Ba2Pt (space group P63/mmc) by GGA-PBE -> formation enthalpy -0.4 eV per atom
Ca3Li2S4 (space group P6_3mc) by r²SCAN -> formation enthalpy -2.1 eV per atom